Simulation summary

A Ge–Ti defect pair (Ge$_{Ga}$–Ti$_{Ga}$) in monoclinic gallia (charge +1, spin 1/2, on the Ga site with 4 O at a mean 1.84 Å and the Ga site with 6 O at a mean 2.00 Å, about C1 symmetry, nucleus: O with 2 Ga at 1.82 to 1.94 Å and 1 Ti at 2.00 Å, 2.0 Å from the atom with the most spin) was studied in DD-PBE0 on HSE06 geometries, where its isotropic hyperfine interaction with the oxygen-17 nucleus equals 5.07 MHz, its anisotropic ¹⁷O hyperfine coupling constant b (A∥ = a + 2b) equals -2.29 MHz, its ¹⁷O C$_Q$ equals -4.05 MHz and its local spin population from Voronoi analysis equals 0.020 electrons.
Within r2SCAN+rVV10, an O monovacancy near the interface of ZnO(11$\bar{2}$0) capped with amorphous Al$_2$O$_3$ (2.3 Å into the ZnO from interface 1, total charge 0, reaction: the O vacancy + H2 → 2 H on its cations) (remark: one path at one site in one model; not checked against measurements) is found to have a reaction energy of -1.12 eV.
V_O+2H near the interface of a-HfO$_2$ on a-SiO$_2$ (model 2) (1.0 Å into the a-HfO$_2$ from interface 1) was studied in r²SCAN (remark: one site in one model; the passivant doesn't stay bonded at the defect; this method missed its lab check), where its O-H bond length, charge state +4 equals 1.004 angstrom, its harmonic O-H bond-stretching frequency, q = +4 equals 2960 cm⁻¹, its anharmonic O-H stretch LVM frequency, charge state +4 equals 2490 cm⁻¹, its harmonic vibrational frequency of the O-D stretch, charge +4 equals 2155 cm⁻¹ and its anharmonic fundamental O–²H stretch wavenumber, charge state +4 equals 1918 cm⁻¹.
A surface Ni atom (bonded to 5 Si, and to Cl of the adsorbate; 0.2 Å above the adsorbate-free surface's top heavy atom) beside reacted WCl5 (split into Cl4W (on Ni and Si) and Cl (on Si)) on clean (010)-oriented NiSi surface (Pnma convention, b shorter than a and c) (0.89 nm⁻² coverage) was studied in r2SCAN ΔSCF on r2SCAN+rVV10 geometries (remark: its lab check passed, but had no case like this; the thin slab distorts; the surface is metastable, as it has a lower form; other products may be lower), where its XPS chemical shift of Ni 2p3/2 from the substrate component equals -1.21 eV, its Ni 2p3/2 core-level shift excluding final-state screening, relative to the same line of the substrate equals -0.86 eV and its final-state term of ΔE$_B$(Ni 2p3/2) relative to the substrate peak equals -0.35 eV.
Na adatom (single, isolated) on monolayer h-BN was studied in rev-vdW-DF2 (remark: the same calculation in r2SCAN+rVV10 missed its lab check on metal adatoms), where its adsorption energy referenced to the isolated gas-phase atom (negative if bound) equals -0.150 eV.
Within GGA-PBEsol, Lu-substituted polar orthorhombic HfO$_2$ with Lu on 6.25% of cation sites and 1.56% of the O sites vacant to compensate it (on a (001) polar-phase template at -2% epitaxial strain, in its own energetically favored orientation, one Hf$_{30}$Lu$_2$O$_{63}$ quasirandom configuration) (remark: not checked against measurements) is found to have a calculated energy gap (counting any defect levels) of 3.4 eV.
Within r2SCAN+rVV10, Mg-substituted polar orthorhombic Hf$_{0.5}$Zr$_{0.5}$O$_2$ with Mg on 3.12% of cation sites and 1.56% of the O sites vacant to compensate it (ε = +1% (biaxial), (001) film, Zr$_{16}$Hf$_{15}$MgO$_{63}$ SQS supercell, uniform P reversal, spacer and polar layers trading places) is found to have an average volume per cation in the transition-state structure of 34.22 Å3 and a calculated energy gap (at the transition state) of 4.0 eV.
The band of the antisymmetric N-C stretch of CH3 bonded to N (mixed with the rock of CH3 bonded to N; 2 modes per cell) at the reacting site after the step O-SiMe3* + SiH(NMe2)3 → O-SiH(NMe2)2* + SiMe3(NMe2) (earlier: SiMe3(NMe2) binds at O-H and loses NMe2 as HNMe2) on α-cristobalite SiO$_2$(101) slab bearing 4.9 single silanols (≡Si-OH) per square nanometer of surface (cell covering 1.6 square nanometres) was studied in rev-vdW-DF2 (remark: such values missed their lab check in r2SCAN+rVV10; the product may have lower forms), where its harmonic band position averaged over modes with intensities as weights equals 1166 cm⁻¹.
the sixth transition state in the aqueous cleavage of the Si-N bond of Si(NH2)3-NHBH2 (a cluster model of SiBN) by water (helped by H3PO4) (3 further explicit waters, etchant at 1 mol/L, associative path; at this point: Si-N breaks) was studied in B3LYP-D4/C-PCM, where its silicon–nitrogen separation along the bond to the leaving group equals 2.394 angstrom and its imaginary frequency magnitude equals 140 cm⁻¹.
An As–Be defect pair (As$_{N}$–Be$_{i}$) in wurtzite gallium mononitride (charge +2, Cs symmetry, local vibrational mode: the 2nd highest of 7) was studied in RPBE at r2SCAN's lattice (remark: may lie within the host's longitudinal optical band), where its ω$_{harm}$ equals 761 cm⁻¹.
Within PBEsol ΔSCF on r2SCAN geometries, an Y–vacancy defect pair (Y$_{Ge}$–V$_{O}$) in α-quartz germanium oxide (P3$_1$21, trigonal) (charge +1, atom: Y with 4 O at 2.05 to 2.94 Å, part of the defect) (remark: such values missed their lab check, which had only other elements) is found to have an Y 3d core-level binding energy shift relative to substitutional Y on the Ge site in charge state -1 of 2.30 eV.
An O atom (bonded to 2 In and 1 Ga; to 3 In and 1 Ga without the defect; 1.82 Å from the defect) at interstitial H (charge -1; as a hydroxyl; nearest metals Ga at 2.5 Å, In at 2.7 Å, Ga at 2.7 Å, In at 2.9 Å and Ga at 3.1 Å) in a-In–Ga–Zn–O with cation ratio In:Ga:Zn = 3:1:1 was studied in r²SCAN (remark: such values missed their lab check; a learned potential made the glass; it may ionize in a larger cell; metals trap two of the electrons, and in HSE06 such forms are almost never as stable as charge +1; includes a lasting rearrangement of the glass), where its ¹⁷O quadrupolar coupling constant C_Q equals -3.32 MHz and its η (EFG) equals 0.88.
the transition state of the gas-phase abstraction Ir(cod)Cp + OH → Ir(cyclo[CH2CH2CHCHCH2CHCHCH])Cp + H2O (doublet path; cod: 1,5-cyclooctadiene) was studied in ωB97X-D3(BJ), where its distance between the C and H atoms of the bond being broken equals 1.18 angstrom, its Mayer bond order of the breaking C–H bond equals 0.74, its incipient O–H bond distance equals 1.43 angstrom and its Mayer bond order (MBO) of the O–H bond being formed equals 0.28.
Within RPBE//rev-vdW-DF2, the reaction SiH3Cl* → SiH3* + Cl* on Co/Si-terminated CoSi(100) precovered with 2.6 acac per nm² (1.56 nm² cell, acac: acetylacetonate) (remark: the barrier may be too high, as the path starts above the reactants' lowest state) is found to have an activation energy of the reverse reaction from the separately adsorbed products of 0.86 eV and a TS energy vs. gas-phase reactant of 1.31 eV.
zinc blende AlN with Li on 2.08% of the cation sites and Ti on 4.17% of the cation sites (stress-free, one quasi-random Al45Ti2LiN48 cell) was studied in LDA (remark: not checked against measurements), where its lattice parameter a equals 4.354 angstrom.
Within rev-vdW-DF2, the reaction Zr(CH3NCH2)(N(CH3)2)* → Zr(N(CH3)2)* + CH3NCH2* on Al-terminated D023-ZrAl3(110) (remark: this method puts whole depositions too far uphill) is found to have a surface reaction energy ΔE, each adsorbate in its own cell of 0.96 eV.
Within HSE06, a N–Nb defect pair (N$_{O}$–Nb$_{Sn}$) in rutile tin(IV) oxide (global-minimum configuration found for each charge state) (remark: not checked against measurements) is found to have an algebraically smallest eigenvalue of P$_{ij}$, the elastic dipole tensor, in the 0 charge state (positive if the crystal expands) of -1.8 eV, an intermediate eigenvalue of the elastic dipole tensor in charge state 0 (positive for lattice expansion) of -0.8 eV and a maximum eigenvalue of the elastic dipole tensor P$_{ij}$ for q = 0 (positive = expansive) of 2.0 eV.
the NbSi$_2$(10$\bar{1}$2) surface reaction Si$_2$Cl$_6$* → SiCl$_2$SiCl$_3$* + Cl* (Si-terminated slab, 13.7 at./nm² of preadsorbed Si) (1.53 nm² of surface per periodic cell) was studied in harmonic transition-state theory on RPBE//rev-vdW-DF2 (remark: the layer has a lower arrangement that the search missed; may be too fast, as any rise to the separated fragments isn't counted), where its log10 of the reactive sticking probability at 300 °C equals -13.4.
the gas-phase reaction Hf(CH3O)3Cp + SiH3NHSiH3 → Hf(N(SiH3)2)(CH3O)2Cp + CH3OH (second reactant: a molecular model of an imide bridge; surface modeled: silicon nitride) was studied in transition-state theory with Eckart tunneling on r2SCAN-D4//ωB97X-D3(BJ) (remark: not checked against measurements), where its common logarithm of the high-pressure limiting rate coefficient in cm³ molecule⁻¹ s⁻¹ at 100 °C equals -19.6, its common logarithm of the high-pressure limiting rate coefficient in cm³ molecule⁻¹ s⁻¹ at 200 °C equals -18.9, its common logarithm of the high-pressure limiting rate coefficient in cm³ molecule⁻¹ s⁻¹ at 300 °C equals -18.4 and its common logarithm of the high-pressure limiting rate coefficient in cm³ molecule⁻¹ s⁻¹ at 400 °C equals -18.0.
Within ωB97M-V/SMD//B3LYP-D4, the oxidative attack of H$_2$O$_2$ on the In–As bond of the In(OH)$_2$(H$_2$O)–AsH$_2$ cluster model of InAs in water (1 M etchant solution, multistep oxidation mechanism, no additional H₂O modeled explicitly) (remark: this method missed its lab check; includes the metal's uptake of water; the metal may hold too few waters) is found to have an electronic energy of the fourth transition structure (breaking of the In–As bond) measured from the reactants at infinite separation of -285.9 kJ/mol and an electronic energy change from the isolated reactants to the product complex of -305.8 kJ/mol.
Within PBE0-D3(BJ)//ωB97X-D3(BJ), the gas-phase protolysis Ir(EtCp)(CO)2 + HCl → IrCl(CO)2 + EtCpH (EtCpH: 1-ethylcyclopentadiene) (remark: the same calculation in ωB97M-V missed its lab check on transition metals' reaction enthalpies) is found to have an enthalpy change of the reaction at 298 K of 98.6 kJ/mol.
a single Se atom on free-standing monolayer h-BN with a four-atom hole (one N and its three neighbours) whose 6 edge atoms are each terminated by one H was studied in transition-state theory on RPBE-D3(0) on r2SCAN+rVV10 geometries (remark: not checked against measurements; the atom probably desorbs more easily than it passes; rough, by a factor of ten or more; no tunnelling), where its log₁₀(k/s⁻¹) for through-sheet barrier crossing from the landing site at 25 °C equals -12.8 and its log₁₀(k/s⁻¹) for through-sheet barrier crossing from the landing site at 400 °C equals 1.1.
The etch step (*Si)2(*SiH)Si• + SF4(g) → (*Si)2(*SiH)SiF + SF3(g) (the dangling bond taking F from SF4) on hydrogen-passivated Si(100)-2×1 surface with one hydrogen atom on each dimer atom (computational cell spanning 1.18 nm² in the surface plane) was studied in HSE06-D3(BJ)//r2SCAN+rVV10 with a ωB97M-V cluster correction (remark: r2SCAN+rVV10 missed its lab check on barriers; semilocal DFT tends to lower or remove radicals' barriers), where its intrinsic activation barrier (referenced to the adsorbed reactants) equals 0.48 eV and its E(TS) − E(separated reactants) equals 0.13 eV.
A Si atom (bonded to 1 O at 1.61 Å and 3 Si at 2.32 to 2.33 Å; bonded to the added O; 5.6 Å into the Si from the Si/SiO2 interface at the channel's upper face) at interstitial O (charge 0; 6.5 Å into the Si from the Si/SiO2 interface at the channel's upper face) in a stack of HfO2/SiO2 on Si(001) was studied in PBEsol ΔSCF on HSE06 geometries (remark: atoms' shifts narrowly missed their lab check; one small model of the interface; the frozen core made Si's shifts 12% too large in test molecules), where its XPS binding-energy shift of Si 2p from the same atom's defect-free value equals 0.49 eV, its initial-state component of the Si 2p CLS vs. the same atom in the defect-free cell equals 0.20 eV and its final-state component of the Si 2p CLS vs. the same atom in the defect-free cell equals 0.29 eV.
the gas-phase dissociative electron attachment e⁻ + Mn(EtCp)(OH) → Mn(EtCp) + OH⁻ was studied in PBE0-D3(BJ)//ωB97X-D3(BJ) (remark: not checked against measurements), where its thermodynamic threshold energy at 0 K equals 2.48 eV.
P at the Ir(111)/TaN(0001) coincidence interface with N-terminated WC-type TaN (one solute atom per 1.02 nm², with TaN strained 2.7% and 2.7% to fit a 16:13 surface-cell match at 13.9° rotation) was studied in GGA-PBEsol (remark: the same calculation in r2SCAN missed its lab check; an idealized interface, with no sites tried inside the TaN; the fracture surfaces are metastable), where its change in Griffith work of interfacial separation per solute atom (Rice-Wang, negative if embrittling), solute on the TaN fracture surface equals 0.12 eV.
Interstitial Ru (Ru$_{i}$) diffusion in RhSi (rhodium monosilicide) (Pnma, orthorhombic) (c > a > b) was studied in RPBE on r2SCAN geometries (remark: not checked against measurements), where its activation energy for migration in the [010] direction equals 1.23 eV, its migration barrier within the (001) plane equals 2.16 eV, its activation energy for migration in three dimensions equals 2.24 eV, its formation energy of the highest transition state for Ru migration, referenced to bulk Ru equals 4.07 eV, its ΔE (true interstitial − most stable form, on a host atom's site) equals 0.26 eV and its migration barrier for purely interstitial diffusion, without occupying a host lattice site equals 1.76 eV.
gaseous Se(tBu)2 (name: bis(tert-butyl)selenium) was studied in B2GP-PLYP-D3(BJ)//ωB97X-D3(BJ) (remark: not checked against measurements; the ion is at best metastable), where its adiabatic electron affinity (anion is a weakly bound complex of fragments) equals -0.25 eV and its anion vertical detachment energy (anion consists of loosely bound fragments) equals 2.07 eV.
Within r²SCAN, C on O's site near the interface of amorphous Al2O3 on amorphous InGaZnO4 (0.1 Å into the amorphous InGaZnO4 from interface 2) (remark: one site in one model; shallow levels aren't counted; includes a wider rearrangement of the stack; its depth differs with its charge) is found to have an only stable charge state within the gap of amorphous InGaZnO$_4$ of 6 e.
The reaction CdI* + F* + SiI4(g) → CdI2* + SiFI3(g) at a top Cd atom (originally bonded to 7 F) on CdF$_2$(111) (simulation cell with a 1.50 nm² cross-section parallel to the surface) was studied in RPBE//r2SCAN+rVV10 (remark: not checked against measurements; a state may be metastable), where its reaction energy of ligand uptake equals -1.18 eV.
molecular O$_2$ trapped interstitially in an amorphous In/Ga/Zn oxide, In:Ga:Zn = 1:3:6 (mean over sites next to voids) was studied in HSE06 (remark: a learned potential made the glass; not checked against measurements; only 4 of 8 sites gave a value; it may sooner change its charge at most sites; a lower hop is often missed; one hop doesn't show how mobile it is; the sites that gave a value needn't be typical), where its lowest single-hop diffusion barrier for O$_2$ (q = 0) equals 1.94 eV.
Within r2SCAN+rVV10, the (100) surface of body-centred tetragonal (P42/mnm) ZnO (with H2O at Δμ = -1.5 eV (relative to the free molecule, 0 K), most stable termination located) (remark: not checked against measurements) is found to have an E$_{surf}$ of 0.92 J/m² and a H2O surface density of 0 H2O per nm².